Calculated properties

La2SiO5 (space group P21/c)
functional: r2SCAN
r2SCAN Boltzmann-transport lattice thermal conductivity κ_l along the best-conducting direction at 300 K: 3.63 W m-1 K-1

Cs2K2PdPtC4 (space group P41212), temperature: 300
functional: r2SCAN
r2SCAN Boltzmann-transport lattice thermal conductivity κ_l along the best-conducting direction at 300 K: 2.15 W m-1 K-1
isotope-pure κ_ph at T = 300 K, averaged over directions (BTE, r2SCAN): 1.60 W m-1 K-1
Γ_4ph/Γ_total of heat-carrying phonons at 300 K (r2SCAN, BTE): 19.6 %
phonon mean-free-path at a normalised accumulated thermal conductivity of 0.5 at 300 K (Peierls–Boltzmann equation, r²SCAN): 3.7 nm
r2SCAN-BTE κ_l ∥ a at 300 K: 2.15 W m-1 K-1
phonon thermal conductivity along b at 300 K from r²SCAN Boltzmann transport calculations: 2.15 W m-1 K-1

ThMgSbN (space group P4/nmm), temperature: 300
functional: r2SCAN
r2SCAN Boltzmann-transport lattice thermal conductivity κ_l along the best-conducting direction at 300 K: 9.46 W m-1 K-1
isotope-pure κ_ph at T = 300 K, averaged over directions (BTE, r2SCAN): 7.37 W m-1 K-1
Γ_4ph/Γ_total of heat-carrying phonons at 300 K (r2SCAN, BTE): 7.4 %
phonon mean-free-path at a normalised accumulated thermal conductivity of 0.5 at 300 K (Peierls–Boltzmann equation, r²SCAN): 26.8 nm
r2SCAN-BTE κ_l ∥ a at 300 K: 9.46 W m-1 K-1
phonon thermal conductivity along b at 300 K from r²SCAN Boltzmann transport calculations: 9.46 W m-1 K-1

potassium sodium lithium phosphide KNaLiP7 (space group P-1), temperature: 300
functional: r2SCAN
r2SCAN Boltzmann-transport lattice thermal conductivity κ_l along the best-conducting direction at 300 K: 0.91 W m-1 K-1
isotope-pure κ_ph at T = 300 K, averaged over directions (BTE, r2SCAN): 0.76 W m-1 K-1
Γ_4ph/Γ_total of heat-carrying phonons at 300 K (r2SCAN, BTE): 13.0 %
phonon mean-free-path at a normalised accumulated thermal conductivity of 0.5 at 300 K (Peierls–Boltzmann equation, r²SCAN): 11.4 nm
r2SCAN-BTE κ_l ∥ a at 300 K: 0.73 W m-1 K-1
phonon thermal conductivity along b at 300 K from r²SCAN Boltzmann transport calculations: 0.81 W m-1 K-1